Relaxed structures from a DFT study of an extra C atom in amorphous Ti47N33O20

They can include metastable forms, forms that only their symmetry keeps from distorting, and reference structures, such as a clean host or a free molecule. Many lattices were held, and may come from another functional. Learned potentials proposed many of the starting structures, and made any amorphous part.

A cell of the glass after its guest was taken out (40 N, 24 O and 56 Ti atoms), relaxed in r2SCAN:
120
Lattice="10.646 -0.0632 -0.068 -0.0619 10.9038 0.0341 -0.0683 0.033 10.945" pbc="T T T"
O 8.996 5.246 0.002
Ti 1.38 0.053 0.249
Ti 5.338 3.906 0.327
Ti 9.946 8.903 0.258
O 9.577 2.179 0.388
Ti 5.377 0.238 0.715
N 1.501 8.985 0.691
Ti 8.118 0.854 0.848
O 7.268 2.737 0.925
O 1.043 4.54 0.872
O 3.456 7.058 1.141
Ti 3.41 2.169 1.172
N 5.397 9.146 1.297
Ti 1.328 7.088 1.371
Ti 5.295 7.143 1.407
N 3.41 0.216 1.518
Ti 0.603 2.589 1.528
Ti 8.95 6.573 1.496
O 8.737 10.032 1.524
Ti 3.229 9.115 1.753
Ti 2.821 4.683 1.87
N 0.536 0.527 2.004
N 10.295 7.979 2.142
N 4.659 3.608 2.227
N 6.734 0.531 2.301
Ti 7.003 9.449 2.477
Ti 6.279 2.464 2.551
N 2.206 2.738 2.781
O 7.87 7.697 2.872
Ti 10.22 9.939 2.944
O 1.947 6.121 3.023
Ti 2.138 0.637 3.109
O 10.097 2.981 3.058
O 9.366 5.579 3.209
Ti 4.807 0.088 3.31
Ti 5.564 5.082 3.385
O 5.278 7.071 3.409
N 7.133 3.876 3.495
N 3.047 9.701 3.763
Ti 3.885 2.781 4.041
Ti 9.758 7.32 3.982
Ti 8.882 3.941 4.145
Ti 1.915 7.939 4.068
O 8.915 10.689 4.113
N 6.165 9.599 4.204
Ti 0.966 2.894 4.281
Ti 7.257 0.603 4.535
N 5.545 1.706 4.458
Ti 6.935 7.433 4.58
N 0.376 9.093 4.681
Ti 2.522 5.383 4.772
N 1.045 1.061 4.971
N 4.412 4.466 5.008
Ti 4.473 8.77 5.004
O 0.628 6.589 5.222
N 6.766 5.621 5.26
Ti 6.372 3.501 5.415
N 3.239 7.188 5.402
N 8.312 2.075 5.476
N 8.582 7.758 5.562
Ti 1.888 10.294 5.665
Ti 9.812 0.503 5.803
N 1.677 3.916 5.879
O 3.429 2.045 5.991
N 9.456 4.442 6.041
Ti 4.883 6.196 5.979
O 3.933 10.204 6.19
N 5.843 7.967 6.297
Ti 10.408 8.266 6.404
O 6.74 0.123 6.464
Ti 5.103 1.154 6.475
Ti 8.262 5.925 6.629
Ti 7.372 9.237 6.629
Ti 0.439 5.361 6.72
Ti 1.55 2.1 6.776
Ti 3.746 3.835 6.869
Ti 8.887 2.831 7.115
N 5.647 2.877 7.324
N 9.283 9.852 7.273
Ti 2.678 7.014 7.399
O 2.139 0.389 7.516
N 10.434 1.572 7.468
N 1.578 8.798 7.505
N 9.903 6.62 7.662
N 4.408 5.719 7.912
Ti 6.171 4.682 8.065
Ti 3.428 9.876 8.06
Ti 0.37 10.384 8.204
O 1.545 5.473 8.331
Ti 5.627 7.569 8.283
O 4.709 0.582 8.353
O 2.644 3.008 8.377
N 7.317 6.348 8.353
N 7.013 9.121 8.57
Ti 8.67 7.867 8.767
N 8.247 1.997 8.894
N 3.668 8.112 8.873
Ti 8.258 10.841 8.971
Ti 6.143 1.954 9.164
O 10.291 3.902 9.284
Ti 3.145 1.459 9.399
Ti 10.361 1.86 9.496
O 10.518 8.208 9.473
Ti 10.523 5.95 9.598
Ti 1.813 8.498 9.738
N 6.588 4.034 9.8
O 2.598 10.439 9.795
Ti 1.73 4.084 9.991
Ti 3.788 6.335 9.96
N 10.131 10.787 10.013
Ti 8.408 3.481 10.342
Ti 7.154 6.047 10.306
N 6.872 0.191 10.367
O 1.671 6.639 10.416
N 5.557 7.252 10.352
Ti 6.643 8.95 10.493
N 4.674 2.011 10.572
N 1.632 2.112 10.71
N 3.462 4.488 10.846
N 8.221 7.779 10.842

A cell of the glass with one added C atom (1 C, 40 N, 24 O and 56 Ti atoms), relaxed in r2SCAN:
121
Lattice="10.646 -0.0632 -0.068 -0.0619 10.9038 0.0341 -0.0683 0.033 10.945" pbc="T T T"
Ti 9.843 8.821 0.01
Ti 1.244 0.072 0.34
O 9.525 2.221 0.301
Ti 5.346 4.017 0.418
Ti 5.326 0.246 0.682
Ti 8.178 0.743 0.775
O 0.939 4.428 0.752
O 10.191 6.916 0.78
O 7.245 2.785 0.953
N 1.285 9.023 0.956
Ti 3.384 2.18 1.172
N 5.193 9.133 1.168
N 6.464 5.603 1.34
Ti 8.36 6.458 1.45
Ti 5.054 7.124 1.352
O 8.753 9.953 1.469
N 3.284 0.28 1.601
Ti 0.47 2.661 1.575
Ti 1.196 7.211 1.794
Ti 2.723 4.699 1.938
O 3.169 7.099 1.903
Ti 3.197 9.228 1.888
N 0.366 0.602 2.007
N 6.756 0.514 2.22
N 4.583 3.58 2.257
Ti 6.883 9.399 2.341
Ti 6.243 2.408 2.518
O 8.025 7.898 2.703
N 2.114 2.781 2.792
O 9.929 3.102 2.939
Ti 10.261 9.791 3.007
O 8.974 5.666 3.119
Ti 1.879 0.724 3.238
Ti 5.617 5.077 3.206
Ti 4.774 0.169 3.311
O 1.286 5.406 3.346
O 5.52 7.109 3.44
N 0.347 7.947 3.379
N 3.221 9.725 3.843
Ti 3.798 2.782 4.018
Ti 8.66 3.892 4.126
N 6.155 9.753 4.083
O 8.873 10.524 4.161
Ti 0.808 3.461 4.306
Ti 7.383 7.106 4.346
N 5.539 1.697 4.449
Ti 10.285 6.349 4.405
Ti 7.306 0.646 4.452
N 0.775 10.256 4.572
Ti 2.696 5.461 4.74
Ti 1.791 8.463 4.736
N 7.018 5.287 4.918
N 1.045 1.643 5.021
N 4.466 4.447 4.954
Ti 4.729 8.788 4.987
N 3.438 7.227 5.236
N 8.334 2.152 5.352
Ti 6.337 3.399 5.364
Ti 10.086 0.418 5.547
N 8.961 7.469 5.508
N 9.773 4.541 5.588
Ti 2.326 10.89 5.693
Ti 5.12 6.188 5.773
O 1.017 6.7 5.918
O 3.453 1.93 5.999
N 1.894 4.103 5.973
N 6.237 7.806 6.03
O 4.212 10.115 6.3
O 6.907 0.073 6.405
Ti 5.244 1.037 6.51
Ti 7.709 9.121 6.504
Ti 8.362 5.753 6.607
Ti 1.499 2.299 6.812
Ti 3.826 3.812 6.795
N 1.751 9.051 6.777
Ti 10.414 7.997 6.93
Ti 9.086 2.866 6.963
N 9.521 9.931 7.012
Ti 2.669 7.097 7.143
Ti 0.435 4.999 7.186
N 5.688 2.793 7.273
N 10.459 1.471 7.44
O 2.181 0.561 7.637
N 4.448 5.725 7.683
N 9.805 6.253 7.919
Ti 6.151 4.61 7.998
Ti 3.278 9.83 8.023
Ti 5.637 7.55 8.07
Ti 0.433 10.403 8.228
N 7.212 6.238 8.282
O 4.681 0.529 8.392
O 2.723 3.037 8.411
N 7.112 9.059 8.394
O 1.843 5.612 8.505
N 3.429 8.054 8.742
N 8.269 2.086 8.796
Ti 8.55 7.619 8.825
Ti 8.213 10.867 8.861
Ti 6.067 1.918 9.149
O -0.057 3.984 9.089
C 0.007 8.346 9.192
Ti 3.086 1.409 9.361
Ti 10.331 1.851 9.443
Ti 3.662 6.164 9.568
N 6.42 3.94 9.749
O 2.384 10.374 9.811
Ti -0.012 6.027 9.923
Ti 1.798 4.027 10.005
Ti 1.807 8.42 10.019
N 10.012 10.817 10.006
N 5.271 7.251 10.213
N 6.85 0.184 10.286
Ti 8.233 3.447 10.326
Ti 6.832 5.995 10.273
Ti 6.423 8.955 10.295
N 4.605 1.975 10.571
N 1.593 2.053 10.702
O 8.758 5.229 10.659
O 1.808 6.662 10.709
N 7.915 7.82 10.796
N 3.476 4.553 10.922

A cell of the glass after its guest was taken out (40 N, 24 O and 56 Ti atoms), relaxed in r2SCAN:
120
Lattice="10.646 -0.0632 -0.068 -0.0619 10.9038 0.0341 -0.0683 0.033 10.945" pbc="T T T"
N 3.669 5.028 0.038
Ti 9.802 8.953 0.042
O 9.512 2.127 0.348
Ti 1.425 0.037 0.421
Ti 5.28 3.986 0.414
Ti 5.154 0.096 0.609
O 10.154 6.977 0.688
Ti 8.005 0.74 0.806
O 0.976 4.587 0.836
N 1.365 8.925 0.887
O 7.214 2.755 1.017
Ti 4.8 6.919 0.976
N 5.133 8.962 1.072
Ti 3.358 2.102 1.321
N 6.392 5.62 1.285
Ti 8.298 6.488 1.417
O 8.682 9.974 1.47
Ti 0.502 2.566 1.57
N 3.236 0.189 1.669
Ti 1.103 7.159 1.781
O 3.039 6.955 1.922
Ti 3.206 9.104 1.908
Ti 2.745 4.698 1.974
N 0.362 0.485 2.071
N 6.569 0.464 2.169
N 4.539 3.589 2.275
Ti 6.751 9.361 2.327
Ti 6.149 2.368 2.55
O 7.983 7.928 2.668
N 2.08 2.724 2.863
O 9.93 3.083 2.962
Ti 5.643 5.098 3.143
O 8.906 5.656 3.107
Ti 10.145 9.781 3.056
Ti 4.698 0.175 3.338
Ti 1.821 0.64 3.332
N 0.303 7.942 3.304
O 1.233 5.354 3.37
O 5.522 7.03 3.587
N 3.162 9.748 3.897
Ti 3.764 2.792 4.108
Ti 8.677 3.873 4.128
N 6.114 9.777 4.099
Ti 0.799 3.413 4.333
Ti 10.309 6.279 4.326
Ti 7.439 7.044 4.29
O 8.794 10.517 4.265
Ti 7.247 0.678 4.485
N 5.482 1.706 4.474
Ti 1.754 8.472 4.643
Ti 2.692 5.483 4.716
N 0.663 10.182 4.664
N 4.46 4.447 4.997
N 7.054 5.249 4.966
Ti 4.713 8.818 5
N 1.017 1.586 5.08
N 3.458 7.256 5.192
N 8.29 2.192 5.372
Ti 6.329 3.396 5.366
N 8.976 7.47 5.425
Ti 10.079 0.436 5.599
N 9.824 4.53 5.585
Ti 5.19 6.206 5.636
O 1.071 6.684 5.779
Ti 2.238 10.831 5.793
N 1.872 4.066 5.925
N 6.256 7.828 6.017
O 3.413 1.984 6.085
O 4.167 10.152 6.324
O 6.873 0.128 6.422
Ti 7.569 9.212 6.442
Ti 5.167 1.13 6.516
Ti 8.472 5.773 6.589
Ti 10.406 7.994 6.667
N 1.659 9.011 6.812
Ti 1.497 2.288 6.889
Ti 3.662 4.079 6.944
Ti 9.1 2.892 6.976
Ti 2.657 7.259 6.995
Ti 0.502 5.02 7.2
N 5.693 2.861 7.267
N 9.399 9.682 7.265
N 10.423 1.402 7.47
N 4.763 5.704 7.608
O 2.162 0.534 7.787
Ti 6.372 4.588 7.951
O 2.314 5.56 7.955
N 10.064 6.534 7.968
Ti 5.754 7.521 8.028
Ti 3.364 9.923 8.117
Ti 0.407 10.374 8.214
N 7.416 6.286 8.264
O 4.698 0.627 8.389
N 6.987 9.115 8.37
O 2.743 3.082 8.489
N 3.541 8.066 8.579
Ti 8.623 7.847 8.725
N 8.301 2.111 8.841
Ti 8.183 10.848 8.834
Ti 6.036 1.955 9.189
O 0.208 4.147 9.171
Ti 3.659 6.195 9.359
Ti 3.079 1.432 9.474
Ti 10.332 1.785 9.506
N 6.393 3.979 9.757
Ti 10.435 5.936 9.935
N 5.37 7.182 10.025
Ti 2.069 8.51 10.014
N 10.137 10.76 9.998
O 1.586 6.659 10.128
O 2.932 10.364 10.089
Ti 6.946 5.996 10.227
N 6.786 0.191 10.261
Ti 1.935 3.958 10.254
Ti 6.427 8.933 10.297
Ti 8.177 3.373 10.422
N 4.589 2.043 10.662
N 7.952 7.831 10.737
N 1.598 2.055 10.805
O 8.774 5.127 10.778

A cell of the glass after its guest was taken out (40 N, 24 O and 56 Ti atoms), relaxed in r2SCAN:
120
Lattice="10.646 -0.0632 -0.068 -0.0619 10.9038 0.0341 -0.0683 0.033 10.945" pbc="T T T"
N 3.733 5.073 0.062
Ti 9.81 9.055 0.07
Ti 1.482 0.021 0.396
O 9.502 2.13 0.427
Ti 5.283 3.997 0.47
Ti 5.189 0.13 0.652
N 1.388 8.883 0.737
Ti 7.976 0.764 0.87
O 1.044 5.024 0.879
N 5.137 9.033 1.002
O 7.22 2.744 1.097
Ti 4.948 6.956 1.135
N 6.505 5.617 1.316
Ti 3.301 2.1 1.386
Ti 1.128 7.04 1.406
Ti 8.342 6.495 1.518
O 8.609 9.959 1.474
N 3.25 0.171 1.686
Ti 0.439 2.268 1.718
Ti 3.189 9.084 1.818
Ti 2.798 4.766 2.012
O 3.024 6.969 1.956
N 0.344 0.324 2.127
N 6.536 0.416 2.243
N 4.528 3.601 2.33
Ti 6.675 9.27 2.414
Ti 6.105 2.37 2.6
O 8.065 7.944 2.754
O 9.019 5.39 2.926
N 2.061 2.574 2.95
N 0.208 7.705 2.969
Ti 10.035 9.607 3.022
O 9.926 2.836 3.11
Ti 5.627 5.154 3.208
O 5.553 7.263 3.205
Ti 4.687 0.142 3.381
Ti 1.845 0.429 3.421
O 1.261 5.106 3.48
N 3.131 9.745 3.923
Ti 8.666 3.808 4.128
Ti 3.764 2.772 4.169
Ti 10.321 6.176 4.162
Ti 1.797 8.247 4.244
O 8.796 10.556 4.214
N 6.142 9.75 4.266
Ti 0.821 3.242 4.389
Ti 7.247 7.235 4.393
Ti 7.227 0.672 4.513
N 5.46 1.702 4.519
Ti 2.674 5.397 4.799
N 0.536 9.706 4.836
N 6.982 5.359 4.905
Ti 4.606 8.807 5.009
N 4.454 4.43 5.05
N 1.126 1.303 5.156
N 3.479 7.181 5.2
N 8.968 7.423 5.303
N 8.22 2.199 5.39
Ti 6.318 3.431 5.39
Ti 10.059 0.234 5.648
N 9.788 4.496 5.59
O 1.035 6.693 5.624
Ti 5.144 6.123 5.813
Ti 2.121 10.509 5.932
N 1.839 3.987 5.984
N 6.14 7.814 6.074
O 3.444 2.078 6.205
Ti 10.505 8.218 6.316
Ti 7.422 9.284 6.449
O 4.113 10.158 6.363
O 6.847 0.194 6.548
Ti 8.476 5.817 6.505
Ti 5.139 1.187 6.582
Ti 1.484 2.196 6.902
Ti 9.093 2.865 6.958
Ti 3.674 4.016 7.022
Ti 2.516 7.404 6.962
Ti 0.49 5.011 7.188
N 9.284 9.694 7.204
N 5.748 2.869 7.324
N 10.364 1.367 7.509
N 1.543 9.022 7.541
N 4.836 5.614 7.728
N 10.031 6.519 7.747
O 2.147 0.528 7.834
O 2.34 5.664 7.842
Ti 6.472 4.578 8.008
Ti 5.768 7.528 8.109
N 7.457 6.321 8.248
Ti 3.463 9.967 8.213
Ti 0.26 10.406 8.266
N 6.94 9.142 8.42
O 4.698 0.683 8.46
N 3.656 8.059 8.539
O 2.719 3.153 8.598
Ti 8.688 7.9 8.636
Ti 8.161 0.007 8.717
N 8.312 2.217 8.918
O 0.257 4.254 9.182
Ti 6.053 1.996 9.255
Ti 3.669 6.224 9.357
O 10.503 8.264 9.438
Ti 3.045 1.503 9.542
Ti 10.329 1.833 9.572
Ti 1.885 8.53 9.731
N 6.443 4.033 9.841
Ti 10.432 6.061 9.786
N 10.146 10.847 10.048
O 1.698 6.653 10.084
N 5.436 7.194 10.117
O 2.858 10.37 10.072
N 6.791 0.231 10.307
Ti 7.058 6.044 10.252
Ti 1.89 4.05 10.377
Ti 6.545 8.939 10.373
Ti 8.215 3.434 10.526
N 4.577 2.069 10.732
N 8.151 7.795 10.733
O 8.907 5.218 10.805
N 1.557 2.107 10.892

A cell of the glass after its guest was taken out (40 N, 24 O and 56 Ti atoms), relaxed in r2SCAN:
120
Lattice="10.646 -0.0632 -0.068 -0.0619 10.9038 0.0341 -0.0683 0.033 10.945" pbc="T T T"
Ti 1.342 0.036 0.3
Ti 9.879 8.935 0.262
O 9.597 2.175 0.395
Ti 5.433 4.016 0.466
N 1.492 8.989 0.7
Ti 5.392 0.279 0.766
Ti 8.111 0.913 0.896
O 1.051 4.527 0.903
O 7.361 2.84 1.106
Ti 3.427 2.189 1.227
O 3.457 7.131 1.172
N 5.402 9.174 1.33
Ti 1.362 7.103 1.408
Ti 5.313 7.16 1.425
N 6.58 5.585 1.463
Ti 8.714 6.516 1.532
O 8.712 10.05 1.532
N 3.415 0.231 1.558
Ti 0.589 2.607 1.581
Ti 3.217 9.128 1.787
Ti 2.828 4.667 1.916
N 10.243 7.845 2.023
N 0.531 0.541 2.053
N 4.659 3.591 2.308
N 6.757 0.558 2.362
Ti 6.992 9.496 2.51
Ti 6.305 2.459 2.622
N 2.185 2.772 2.868
O 7.847 7.752 2.851
Ti 10.226 9.867 2.897
O 1.984 6.113 3.038
Ti 2.126 0.667 3.149
O 10.002 3.012 3.11
O 9.234 5.532 3.159
Ti 5.654 5.121 3.272
Ti 4.807 0.087 3.359
O 5.214 7.092 3.516
N 3.077 9.674 3.794
Ti 9.794 7.253 3.936
Ti 3.91 2.775 4.088
Ti 1.966 7.903 4.117
O 8.941 10.675 4.126
Ti 8.712 3.977 4.224
N 6.178 9.617 4.242
Ti 0.87 2.919 4.324
Ti 7.289 0.638 4.546
N 5.547 1.692 4.502
Ti 6.973 7.363 4.532
N 0.405 9.047 4.667
Ti 2.574 5.353 4.773
N 6.986 5.413 4.928
N 1.044 1.069 4.984
N 4.429 4.445 5.027
Ti 4.519 8.721 5.025
O 0.66 6.537 5.189
Ti 6.361 3.438 5.446
N 8.299 2.074 5.522
N 3.28 7.135 5.468
N 8.615 7.734 5.513
Ti 1.896 10.284 5.63
Ti 9.827 0.523 5.788
N 1.712 3.915 5.891
O 3.455 2.019 6.026
N 9.48 4.407 6.016
Ti 4.978 6.113 5.952
O 3.977 10.149 6.225
N 5.948 7.842 6.257
Ti 10.369 8.278 6.41
O 6.773 0.097 6.493
Ti 5.128 1.094 6.528
Ti 8.21 5.868 6.591
Ti 7.431 9.189 6.604
Ti 0.423 5.361 6.69
Ti 1.589 2.105 6.783
Ti 3.761 3.816 6.905
Ti 8.921 2.817 7.155
N 9.315 9.891 7.242
O 2.15 0.343 7.438
N 5.653 2.838 7.357
Ti 2.699 7.002 7.404
N 10.478 1.565 7.481
N 9.881 6.588 7.639
N 1.498 8.743 7.593
N 4.406 5.692 7.918
Ti 6.158 4.651 8.129
Ti 3.414 9.874 8.084
Ti 0.404 10.441 8.168
O 1.555 5.461 8.301
Ti 5.647 7.523 8.256
O 4.702 0.558 8.411
O 2.648 2.983 8.418
N 7.325 6.278 8.405
N 7.031 9.089 8.541
Ti 8.604 7.75 8.809
N 3.655 8.106 8.85
N 8.284 1.978 8.919
Ti 8.261 10.809 8.957
Ti 6.182 1.946 9.23
O 10.326 3.855 9.263
Ti 3.167 1.477 9.478
Ti 10.373 1.831 9.515
Ti -0.051 5.922 9.556
O 10.421 7.924 9.684
Ti 1.779 8.477 9.729
O 2.522 10.47 9.78
N 6.605 3.95 9.853
Ti 1.775 4.085 10.041
Ti 3.808 6.318 9.972
N 10.138 10.726 10.012
Ti 8.458 3.501 10.349
N 5.508 7.307 10.333
N 6.895 0.21 10.403
Ti 7.025 6.003 10.433
O 1.688 6.596 10.424
Ti 6.607 8.984 10.469
N 4.696 2.006 10.634
N 1.647 2.102 10.769
O 8.992 5.357 10.842
N 3.509 4.496 10.925
N 8.097 7.796 10.889

A cell of the glass after its guest was taken out (40 N, 24 O and 56 Ti atoms), relaxed in r2SCAN:
120
Lattice="10.646 -0.0632 -0.068 -0.0619 10.9038 0.0341 -0.0683 0.033 10.945" pbc="T T T"
Ti 9.88 8.893 0.096
Ti 1.331 0.049 0.268
O 9.574 2.203 0.357
Ti 5.399 4.016 0.419
O 10.241 6.931 0.553
Ti 5.397 0.26 0.74
Ti 8.211 0.774 0.832
O 1.04 4.506 0.791
N 1.387 9.031 0.752
O 7.294 2.771 0.954
Ti 3.426 2.199 1.192
Ti 5.185 7.143 1.3
O 3.328 7.212 1.319
N 5.348 9.141 1.257
N 6.559 5.595 1.365
Ti 8.45 6.432 1.398
Ti 1.311 7.185 1.488
N 3.434 0.276 1.602
Ti 0.563 2.609 1.568
O 8.836 9.936 1.567
Ti 3.208 9.185 1.843
Ti 2.804 4.688 1.861
N 0.521 0.569 2.042
N 6.825 0.506 2.31
N 4.652 3.599 2.254
Ti 7.006 9.41 2.409
Ti 6.31 2.42 2.527
N 2.18 2.8 2.806
O 8.037 7.73 2.838
N 0.134 8.103 2.909
O 9.232 5.428 2.967
O 1.885 6.03 3.039
Ti 10.28 9.952 3.043
O 10.03 2.984 3.111
Ti 2.132 0.698 3.156
Ti 5.653 5.128 3.198
Ti 4.865 0.102 3.322
O 5.279 7.092 3.46
N 3.085 9.79 3.843
Ti 3.897 2.808 4.017
Ti 9.735 6.934 3.959
Ti 8.701 3.922 4.208
Ti 1.723 8.174 4.228
N 6.213 9.588 4.159
O 8.931 10.709 4.183
Ti 0.91 2.972 4.321
N 5.548 1.719 4.428
Ti 7.314 0.707 4.494
Ti 7.002 7.417 4.489
Ti 2.48 5.433 4.783
N 4.374 4.482 4.93
N 6.997 5.441 4.891
Ti 4.525 8.757 4.941
N 1.13 1.174 5.004
N 0.446 9.517 5.092
O 0.602 6.634 5.272
N 8.191 2.262 5.394
Ti 6.313 3.494 5.372
N 3.255 7.217 5.359
N 8.676 7.689 5.515
Ti 10.084 0.119 5.77
Ti 4.961 6.153 5.799
Ti 2.112 10.495 5.762
N 1.714 3.928 5.928
O 3.44 1.965 5.995
N 9.545 4.446 5.979
N 5.95 7.864 6.186
O 4.086 10.12 6.287
O 6.84 0.139 6.407
Ti 5.154 1.121 6.453
Ti 8.271 5.861 6.549
Ti 10.444 8.143 6.529
Ti 7.423 9.216 6.563
Ti 1.562 2.111 6.829
Ti 3.733 3.838 6.81
Ti 0.53 5.37 6.914
Ti 8.952 2.813 7.015
N 5.637 2.859 7.259
Ti 2.603 7.149 7.264
N 10.449 1.449 7.431
N 9.316 9.71 7.379
O 2.202 0.402 7.68
N 4.444 5.684 7.747
N 1.522 8.788 7.705
N 9.931 6.588 7.881
Ti 6.189 4.652 7.992
Ti 5.619 7.527 8.147
Ti 3.509 9.927 8.148
N 7.295 6.31 8.28
Ti 0.36 10.354 8.341
O 4.788 0.603 8.365
O 2.686 2.976 8.386
O 1.798 5.506 8.407
N 6.908 9.119 8.469
Ti 8.611 7.855 8.725
N 3.702 8.088 8.73
N 8.258 1.981 8.833
Ti 8.219 10.803 8.97
Ti 6.121 1.962 9.166
O 10.414 3.876 9.193
Ti 3.165 1.427 9.432
Ti 10.367 1.833 9.479
Ti 3.62 6.215 9.621
N 6.494 3.972 9.736
Ti 10.526 5.874 9.774
Ti 1.952 8.57 9.785
Ti 1.794 4.006 9.99
O 2.812 10.407 10.001
N 10.045 10.803 10.109
Ti 8.33 3.413 10.295
Ti 6.975 5.99 10.254
N 5.382 7.171 10.253
N 6.881 0.178 10.373
O 1.669 6.753 10.406
Ti 6.461 8.943 10.378
N 4.686 2.014 10.604
N 1.643 2.077 10.737
O 8.801 5.206 10.723
N 7.99 7.845 10.8
N 3.503 4.559 10.881
